Computed values

According to RPBE on rescaled rev-vdW-DF2 geometries, in-diffusion of B at N-terminated ε-TaN(10-11) (1.2 boron atoms nm⁻², surface to subsurface (depth ≤ 2.15 Å), most stable site in each region) (remark: not checked against measurements; a lower route may have been missed; the saddle leads to a state with a displaced host atom; not the effective barrier, as the route passes a lower minimum that would trap the atom) has an energy of the saddle point relative to the starting site (without zero-point energy) of 2.36 eV. According to r2SCAN+rVV10 on r2SCAN geometries, an additional iridium atom in the amorphous GeS2 matrix (charge state q = -1, electron chemical potential at midgap, average over the cells' most stable sites) (remark: not checked against measurements; a learned potential made the glass; the guest binds to a flaw of the glass in some cells) has a solution energy (against bulk Ir) of -0.26 eV and a solution energy (against a free Ir atom) of -7.84 eV. At the HSE06 level, Si on Al's site next to a vacancy of Al in wurtzite AlN [P63mc] (charge +1, spin 3/2, about C1 symmetry, nucleus: Al with 4 N at 1.87 to 1.89 Å, 4.64 Å from the atom with the most spin) (remark: the ground state is unsure; the isotropic part lacks core polarization) shows an isotropic ²⁷Al hyperfine coupling a of -9.46 MHz and an axial ²⁷Al hyperfine coupling b (A∥ = a + 2b) of 0.31 MHz. At the DD-r2SCAN level, Al on Si's site next to Si on C's site in 4H-SiC [P63mc] (in its lowest form at each charge) (remark: not checked against measurements) shows a lowest principal value of the elastic dipole (positive if it expands the crystal) (charge +1, Fermi level at the valence band top) of -0.3 eV, a middle principal value of the elastic dipole (positive if it expands the crystal) (charge +1, Fermi level at the valence band top) of 33.1 eV and a highest principal value of the elastic dipole (positive if it expands the crystal) (charge +1, Fermi level at the valence band top) of 33.1 eV. According to r2SCAN, vacancy-mediated Ca diffusion in TiN [Fm-3m] (substitutional on the Ti site, paired with a Ti vacancy, chemical potentials limited by the elemental phases or spontaneous vacancy formation, competing compounds neglected) (remark: this method missed its lab check; diffusion in real samples may be far faster) has an activation energy of diffusion with equilibrium vacancies (Ti-rich) of 5.89 eV and an activation energy of diffusion with equilibrium vacancies (N-rich) of 3.68 eV. At the DD-PBE0 on HSE06 geometries level, the Au-Na pair (Au_{Si}–Na_{i}) in diamond cubic Si [Fd-3m] (spin-1/2 center with charge -1 and roughly C1 symmetry) shows a net spin on all the Au atoms of 0.18 electrons, a net spin on all the Na atoms of 0.01 electrons and a net spin on all the Si atoms of 0.81 electrons. At the B3LYP-D4/C-PCM with no outer waters level, [CrO2(C2O4)(H2O)] in water (distorted trigonal bipyramidal, singlet, ligand bound by 2 carboxyl O; ligand, in any protonation state: oxalate) shows a O-H bond length of the most positive H of 0.976 Å, a zero-point energy of 157.4 kJ/mol and a coordination number of Cr of 5. At the r2SCAN level, a Ga atom (bonded to 5 O; to 4 O without the defect; 2.36 Å from the defect) at interstitial H (charge -1; as a hydroxyl; nearest metals Ga at 2.4 Å, Ga at 2.5 Å, Ga at 2.5 Å, Ga at 2.6 Å and Zn at 2.6 Å) in amorphous Ga-Zn oxide (Ga:Zn = 5:1) (remark: not checked against measurements; a learned potential made the glass; metals trap two of the electrons; includes a lasting rearrangement of the glass; without the cell's charged background, about 0.2 eV higher per unit of positive charge; with the core hole its sign may differ) shows an initial-state Ga 1s binding-energy shift (relative to its element's mean in the defect-free film) of 0.28 eV and an initial-state Ga 1s binding-energy shift (relative to the same atom without the defect) of 0.41 eV. According to HISS, a Cu atom occupying a Zr lattice site (Cu_{Zr}) in monoclinic ZrO2 [P2_1/c] (total magnetic moment 1 μB for q = -2 and 0 μB for q = -3) has a mass-weighted displacement ΔQ between the charge states (-2/-3) of 2.37 amu^½ Å and a largest displacement of an atom between the charge states (-2/-3) of 0.28 Å. At the harmonic transition-state theory on r2SCAN+rVV10//rev-vdW-DF2 level, CH3CH2I* dissociation to CH3CHI* + H* on O/Ru(0001) with 9.8 O atoms/nm² (A = 1.02 nm²) (remark: the same calculation in rev-vdW-DF2 missed its lab check on clean surfaces' barriers; the layer rearranges into a higher form than its reference, and a lower one may exist) shows a log10 of the forward rate constant in s⁻¹ (200 °C) of -0.2, a log10 of the forward rate constant in s⁻¹ (300 °C) of 1.9, a log10 of the forward rate constant in s⁻¹ (400 °C) of 3.5 and a log10 of the backward rate constant in s⁻¹ (300 °C, per site at unit coverages) of 5.2. According to HSE06, the In-vacancy pair (In_{Ga}–V_{Ga}) in β-Ga2O3 [C2/m] (charge -1, spin 1, on the Ga site with 4 O at a mean 1.84 Å and the Ga site with 6 O at a mean 2.00 Å, about Cs symmetry, nucleus: O with 2 Ga at 1.97 to 1.98 Å, 7.45 Å from the atom with the most spin) has a principal ¹⁷O hyperfine value (smallest in size) of 43.0 MHz, a principal ¹⁷O hyperfine value (middle in size) of 44.2 MHz, a principal ¹⁷O hyperfine value (largest in size) of -159 MHz and a core-polarization part of the isotropic ¹⁷O hyperfine coupling of 57.9 MHz. At the RPBE//rev-vdW-DF2 level, BH3* + Cl* → BH2* + HCl* on Rh(211) (5.6 Cl/nm² precoverage) (A = 1.07 nm²) (remark: the layer rearranges into a higher form than its reference, and a lower one may exist) shows an activation barrier from the separately adsorbed reactants of 0.29 eV and a reverse activation barrier from the separately adsorbed products of 0.46 eV.